Hg$_2$SSe (space group I4$_1$/amd, #141), P = 2 GPa; HSE06; theoretical band gap E$_g$: 0.0 eV
CaAlGa3O7 (space group P1), +2% uniaxial strain along [010]; DD-RSH-CAM; theoretical band gap E$_g$: 7.0 eV
zincblende BeSe (space group F$\bar{4}$3m, #216), +0.8% biaxial strain parallel to (110); HSE06; theoretical minimum direct energy gap: 5.214 eV [experiment: unstrained BeSe (zincblende, F-43m): smallest direct gap 5.5 eV (direct gap at zone centre)]
Ta$_4$ZnAlN$_2$ (tantalum zinc aluminum nitride) (space group P$\bar{6}$m2, #187); r²SCAN+D3(BJ)-ATM+SOC; E$_{form}$: -0.7 eV per atom
Sn2GeSi (space group R3m), -3% biaxial strain in the (0001) plane; HSE06; theoretical band gap E$_g$: 0.5 eV
Cu$_6$GaGe (copper gallium germanide) (space group P$\bar{6}$m2, #187); r²SCAN; E$_{form}$: 0.0 eV per atom
BaMgTiSe$_4$ (barium magnesium titanium selenide) (space group P4/nbm, #125); SevenNet-0 (machine-learned potential); B$_0$: 20 GPa
Na$_2$ZnHfSeS$_3$ (space group Cm, #8); r²SCAN (remark: doubtful); orientationally averaged effective hole mass (harmonic average): 1.372 mₑ